{"formula": "BO_ads → B_ads + O_ads on the (211) surface of iridium", "xc": "r²SCAN+rVV10//rev-vdW-DF2", "remark": "the same calculation in rev-vdW-DF2 missed its lab check; the barrier may be too low, as DFT didn't follow the whole path", "forward barrier Ea,fwd, referenced to the adsorbed reactant [eV]": 1.54}
{"formula": "step c-[CH(SiH)CHCHCHCH](ad) → c-[CH(Si)CHCHCHCH](ad) + H(ad) on the Si-terminated (011) facet of IrSi (b < a < c)", "xc": "rev-vdW-DF2", "remark": "this method missed its lab check", "forward barrier Ea,fwd, referenced to the adsorbed reactant [eV]": 0.29}
{"formula": "the reaction CH3CC* → CH2CC* + H* on Ru(0001)", "xc": "optB88-vdW//rev-vdW-DF2", "remark": "the same calculation in rev-vdW-DF2 missed its lab check", "forward barrier Ea,fwd, referenced to the adsorbed reactant [eV]": 0.83}
{"formula": "Nb(CH₃)₂Cl₂_ads → Nb(CH₃)₂Cl_ads + Cl_ads on silicon-terminated NbSi₂(10-12)", "xc": "r²SCAN+rVV10//rev-vdW-DF2", "remark": "the same calculation in rev-vdW-DF2 missed its lab check; the surface itself rearranges; the barrier may be far too high, as the path may not begin at the reactant's lowest pose", "forward barrier Ea,fwd, referenced to the adsorbed reactant [eV]": 0.79}
{"formula": "the reaction CCN* → CN* + C* on Si-terminated C54-TiSi2(111)", "xc": "RPBE//rev-vdW-DF2", "remark": "the surface itself rearranges", "forward barrier Ea,fwd, referenced to the adsorbed reactant [eV]": 0.96}
{"formula": "reaction Al(N(CH3)2)(EtCp)* → Al(N(CH3)2)* + (EtCp)* on Al/Ir-terminated IrAl(110)", "xc": "r²SCAN+rVV10//rev-vdW-DF2", "remark": "the same calculation in rev-vdW-DF2 missed its lab check", "forward barrier Ea,fwd, referenced to the adsorbed reactant [eV]": 0.48}
{"formula": "reaction Ti(N(CH3)2)3(NH2)(Cp)* → Ti(N(CH3)2)2(NH2)(Cp)* + N(CH3)2* on N/Ti-terminated TiN(100)", "xc": "rev-vdW-DF2", "remark": "this method missed its lab check", "forward barrier Ea,fwd, referenced to the adsorbed reactant [eV]": 0.55}
{"formula": "the reaction N(CH3)3* → CH3N(CH2)CH3* + H* on Pt(111)", "xc": "rev-vdW-DF2", "remark": "this method missed its lab check", "forward barrier Ea,fwd, referenced to the adsorbed reactant [eV]": 0.74, "ETS − E(gas-phase reactant) [eV]": -0.67}
{"formula": "CH₃C(CH₂)CH₃(a) → CH₃C(CH₂)CH₂(a) + H(a) on the (110) face of CsCl-prototype RuSi terminated by both Ru and Si", "xc": "rev-vdW-DF2", "remark": "this method missed its lab check", "forward barrier Ea,fwd, referenced to the adsorbed reactant [eV]": 0.82, "ETS − E(gas-phase reactant) [eV]": -0.01}
{"formula": "decomposition of surface-bound CH₂OH to surface-bound CHOH and hydrogen adatom on Mo(321)", "xc": "r²SCAN+rVV10//rev-vdW-DF2", "remark": "the same calculation in rev-vdW-DF2 missed its lab check", "forward barrier Ea,fwd, referenced to the adsorbed reactant [eV]": 0.77}
{"formula": "CNH* → CN* + H* on the Mo/N-terminated β-Mo₂N(001) surface", "xc": "optB88-vdW//rev-vdW-DF2", "remark": "the same calculation in rev-vdW-DF2 missed its lab check; the program warned about an electronic state", "forward barrier Ea,fwd, referenced to the adsorbed reactant [eV]": 0.83}
{"formula": "SiClF_ads → SiF_ads + Cl_ads on silicon-terminated Mo₅Si₃(110)", "xc": "RPBE//rev-vdW-DF2", "forward barrier Ea,fwd, referenced to the adsorbed reactant [eV]": 0.99}
{"formula": "cyclo[CCHCH₂CHCHCH]_ads → cyclo[CCHCHCHCHCH]_ads + H_ads at the cobalt (0001) surface", "xc": "r²SCAN+rVV10//rev-vdW-DF2", "remark": "the same calculation in rev-vdW-DF2 missed its lab check", "forward barrier Ea,fwd, referenced to the adsorbed reactant [eV]": 0.58}
{"formula": "reaction SiCl* → Cl* + Si* on Si-terminated ZrSi2(021) (axes c < a < b)", "xc": "RPBE//rev-vdW-DF2", "forward barrier Ea,fwd, referenced to the adsorbed reactant [eV]": 0.93}
{"formula": "CH₃C(CH)O* → CH₃CCH* + O* on Ni/Si-terminated NiSi(111)", "xc": "rev-vdW-DF2", "remark": "this method missed its lab check", "forward barrier Ea,fwd, referenced to the adsorbed reactant [eV]": 1.05}
{"formula": "elementary step NiCl* → Ni* + Cl* on the (110) surface of NiAl with mixed Al/Ni termination", "xc": "optB88-vdW//rev-vdW-DF2", "remark": "the same calculation in rev-vdW-DF2 missed its lab check", "forward barrier Ea,fwd, referenced to the adsorbed reactant [eV]": 0.44}
{"formula": "AlCl₂I* → AlClI* + Cl* on Al/Sc-terminated Al₃Sc(111)", "xc": "r²SCAN+rVV10//rev-vdW-DF2", "remark": "the same calculation in rev-vdW-DF2 missed its lab check", "forward barrier Ea,fwd, referenced to the adsorbed reactant [eV]": 0.38, "ETS − E(gas-phase reactant) [eV]": -1.87}
{"formula": "SiH₃Br_ads → SiH₃_ads + Br_ads on silicon-terminated Mo₃Si(110)", "xc": "r²SCAN+rVV10//rev-vdW-DF2", "remark": "the same calculation in rev-vdW-DF2 missed its lab check; it probably has a faster way to split", "forward barrier Ea,fwd, referenced to the adsorbed reactant [eV]": 0.13, "ETS − E(gas-phase reactant) [eV]": -1.62}
{"formula": "cyclo[C(CHCH₂)CHCHCHCH]_ads → cyclo[C(CHCH)CHCHCHCH]_ads + H_ads at the rhodium (111) surface", "xc": "optB88-vdW//rev-vdW-DF2", "remark": "the same calculation in rev-vdW-DF2 missed its lab check", "forward barrier Ea,fwd, referenced to the adsorbed reactant [eV]": 0.64}
{"formula": "the reaction CN* → C* + N* on Si/Ti-terminated Ti5Si3(0001)", "xc": "optB88-vdW//rev-vdW-DF2", "remark": "the same calculation in rev-vdW-DF2 missed its lab check; the program warned about an electronic state", "forward barrier Ea,fwd, referenced to the adsorbed reactant [eV]": 1.54}
{"formula": "the reaction C2H5* → C2H4* + H* on Ni(111)", "xc": "r²SCAN+rVV10//rev-vdW-DF2", "remark": "the same calculation in rev-vdW-DF2 missed its lab check", "forward barrier Ea,fwd, referenced to the adsorbed reactant [eV]": 0.29}
{"formula": "elementary step CHNH₂* → NH₂* + CH* on θ-CuAl₂(001) with Al termination", "xc": "RPBE//rev-vdW-DF2", "forward barrier Ea,fwd, referenced to the adsorbed reactant [eV]": 1.02}
{"formula": "surface reaction CNH₂_ads → NH₂_ads + C_ads over W(110)", "xc": "RPBE//rev-vdW-DF2", "forward barrier Ea,fwd, referenced to the adsorbed reactant [eV]": 0.91}
{"formula": "reaction Ni(CH3NC(CH3)NCH2)* → Ni* + CH3NC(CH3)NCH2* on Ni-terminated δ-Ni2Si(100) (axes b < a < c)", "xc": "rev-vdW-DF2", "remark": "this method missed its lab check", "forward barrier Ea,fwd, referenced to the adsorbed reactant [eV]": 0.34}
{"formula": "dissociation of an adsorbed C6 chain into CCCC* and C2* on the Al/Rh-terminated RhAl(110) surface", "case": "chain-C6: a chain of bare carbon atoms", "xc": "r²SCAN+rVV10//rev-vdW-DF2", "remark": "the same calculation in rev-vdW-DF2 missed its lab check", "forward barrier Ea,fwd, referenced to the adsorbed reactant [eV]": 1.81}
{"formula": "loss of one Cl atom from adsorbed WCl₆ to the surface, forming WCl₅* and Cl*, on Si-terminated WSi₂(112) in the tetragonal phase", "xc": "optB88-vdW//rev-vdW-DF2", "remark": "the same calculation in rev-vdW-DF2 missed its lab check; the barrier may be too low, as DFT didn't follow the whole path", "forward barrier Ea,fwd, referenced to the adsorbed reactant [eV]": 0.02, "ETS − E(gas-phase reactant) [eV]": -2.40}
{"formula": "CH₂CC* → CH₂* + C2* reaction on silicon-terminated MnP-type RhSi(011) (axes b < a < c)", "xc": "optB88-vdW//rev-vdW-DF2", "remark": "the same calculation in rev-vdW-DF2 missed its lab check", "forward barrier Ea,fwd, referenced to the adsorbed reactant [eV]": 1.17}
{"formula": "Ta(NH₃)Br₅* → Ta(NH₃)Br₄* + Br* on the N-terminated ε-TaN(10-11) surface", "xc": "r²SCAN+rVV10//rev-vdW-DF2", "remark": "the same calculation in rev-vdW-DF2 missed its lab check; the saddle is mainly another motion than the bond's breaking; the top lies below the separated reactants or products", "forward barrier Ea,fwd, referenced to the adsorbed reactant [eV]": -0.02}
{"formula": "the reaction CoCp(CO)2* → Co(cyclo[CCHCHCHCH])(CO)2* + H* on Co/Si-terminated CoSi(100)", "xc": "r²SCAN+rVV10//rev-vdW-DF2", "remark": "the same calculation in rev-vdW-DF2 missed its lab check; the slab's lower magnetic state isn't used", "forward barrier Ea,fwd, referenced to the adsorbed reactant [eV]": 0.07, "ETS − E(gas-phase reactant) [eV]": -2.43}
{"formula": "SiF₃I* dissociation to SiF₂I* + F* over the hexagonal MoSi₂(10-11) surface with Si termination", "xc": "optB88-vdW//rev-vdW-DF2", "remark": "the same calculation in rev-vdW-DF2 missed its lab check; a lower path, on which other bonds change too, may exist; further bonds break past the saddle", "forward barrier Ea,fwd, referenced to the adsorbed reactant [eV]": 1.11, "ETS − E(gas-phase reactant) [eV]": 0.66}
{"formula": "CHNH₂* -> CNH₂* + H* on PtSi(011) with Si termination, in the b < a < c setting", "xc": "RPBE//rev-vdW-DF2", "forward barrier Ea,fwd, referenced to the adsorbed reactant [eV]": 1.73}
{"formula": "the reaction Al(CH3)F2* → AlF2* + CH3* on Al-terminated RuAl(100)", "xc": "rev-vdW-DF2", "remark": "this method missed its lab check", "forward barrier Ea,fwd, referenced to the adsorbed reactant [eV]": 1.48, "ETS − E(gas-phase reactant) [eV]": -0.94}